- K3Ce2YS6 [C2/m]: r2SCAN+rVV10 mean Bader basin volume (K) 21.1 Å³, mean Bader basin volume (Ce) 20.5 Å³, mean Bader basin volume (Y) 14.8 Å³, mean Bader basin volume (S) 34.5 Å³
- CoHfZn3 [No. 11]: r²SCAN absorption of a small sphere in water (400 to 700 nm) 13 μm²/μm³, absorption of a small sphere in water (700 to 1350 nm) 4.2 μm²/μm³
- Ag3MnF6 [P21/c]: r2SCAN+U mean spins with what they induce (Mn) 4 μB
- Ge2S3Sb [No. 11]: r2SCAN+rVV10 (remark: metallic, and in good metals electrons carry most of the heat) bulk over shear modulus 1.60, longitudinal sound speed 3.38 km/s, transverse sound speed 1.97 km/s, mean sound speed 2.19 km/s, Debye temperature 227 K, minimum lattice thermal conductivity 0.50 W/(m K)
- Al3CoNiPtZr3 [No. 174]: r²SCAN shear modulus 72.8 GPa, Young's modulus 188 GPa, Poisson ratio 0.29, density 7.51 g/cm³, hydrostatic bulk modulus 152 GPa, universal anisotropy index 1.0
- Al3Ca2Ni [No. 166]: r²SCAN wavelength (dip in reflectance) 600 nm, reflectance (dip in reflectance) 58 %
- Ba3La4O9 [R3]: r²SCAN gap slope with pressure 9.5 meV/GPa, calculated gap slope with log volume -0.89 eV, calculated least direct gap slope with log volume -0.89 eV, hydrostatic bulk modulus 93.8 GPa
- FeRhPtCu [F-43m]: r2SCAN + SOC orbital moments (spins along a, Fe) 0.055 μB, orbital moments (spins along a, Rh) 0.005 μB, orbital moments (spins along a, Pt) 0.079 μB
- Ag2Cr2MnS6 [No. 12]: HSE calculated least direct gap 1.33 eV
- Al5Pd6Sc [No. 65]: r²SCAN colour CIELAB (L*) 75, colour CIELAB (a*) 1, colour CIELAB (b*) 0.00, colour CIELAB (C*) 1
- Ag4Al2MgSr [No. 166]: r²SCAN unscreened plasma energy of free electrons 6.27 eV, least unscreened plasma energy over polarisations 4.80 eV, lowest plasmon 8.52 eV, plasmonic quality −ε1/ε2 at 633 nm 1.4, sunlight absorbed by an opaque piece 25 %, daylight through a 10 nm film 41 %
- SrCuMnTe3 [Cmcm]: r2SCAN+rVV10 formation energy -0.83 eV/atom
- BaYCuCoO5 [P4/nmm]: r2SCAN+U field gradient Vzz (Cu) -10.1 ×10²¹ V/m², field gradient's asymmetry (Cu) 0.00, quadrupole coupling size (Cu) 53.6 MHz, highest NQR line (Cu) 26.8 MHz, field gradient Vzz (Co) 19.6 ×10²¹ V/m², field gradient's asymmetry (Co) 0.00
- Zr4SnC2S [P-6m2]: r²SCAN states at Fermi level with spin-orbit coupling 0.37 per eV per atom
- Ca2LiNpSe4 [No. 10]: r2SCAN+rVV10 sizes of spin moments (with spin-orbit coupling, Np) 3.57 μB, net spin moment (with spin-orbit coupling) 3.88 μB per formula unit
- Cu3Te2S2 [C2/m]: r²SCAN unscreened plasma energy of free electrons 2.86 eV, least unscreened plasma energy over polarisations 2.37 eV, lowest plasmon 18.16 eV, plasmonic quality −ε1/ε2 at 633 nm 0.03, sunlight absorbed by an opaque piece 52 %, daylight through a 10 nm film 31 %